Simulation summary

Tl₃Sb in R-3c | r2SCAN with the coupling to phonons | Sommerfeld coefficient γ in r2SCAN: 9.05 mJ/(mol K²)
NaThRuH₆ in F-43m | r2SCAN with the coupling to phonons | Sommerfeld coefficient γ in r2SCAN: 7.29 mJ/(mol K²)
La3Pt4Zn4 in Immm | r2SCAN with the coupling to phonons | Sommerfeld coefficient γ in r2SCAN: 18.13 mJ/(mol K²)
Zr₂MoTc in Fm-3m | r2SCAN with the coupling to phonons | Sommerfeld coefficient γ in r2SCAN: 20.87 mJ/(mol K²)
Zr₇NbGa₄ in P-3m1 | r2SCAN with the coupling to phonons | Sommerfeld coefficient γ in r2SCAN: 27.46 mJ/(mol K²)
CaIrSi₂ in Cmcm | r2SCAN with the coupling to phonons | Sommerfeld coefficient γ in r2SCAN: 6.37 mJ/(mol K²)
potarite (PdHg) in P4/mmm | r2SCAN with the coupling to phonons | Sommerfeld coefficient γ in r2SCAN: 1.32 mJ/(mol K²)
YZrN2 in I41/amd | r2SCAN with the coupling to phonons | Sommerfeld coefficient γ in r2SCAN: 3.87 mJ/(mol K²)
LiPdH in P4/mmm | r2SCAN with the coupling to phonons | Sommerfeld coefficient γ in r2SCAN: 1.51 mJ/(mol K²)
Pd2PtTl in I4/mmm | r2SCAN with the coupling to phonons | Sommerfeld coefficient γ in r2SCAN: 4.32 mJ/(mol K²)
Sn₆As₂P₃S in Cmmm | r2SCAN with the coupling to phonons | Sommerfeld coefficient γ in r2SCAN: 18.15 mJ/(mol K²)
CuGaAl in F-43m | r2SCAN with the coupling to phonons | Sommerfeld coefficient γ in r2SCAN: 2.35 mJ/(mol K²)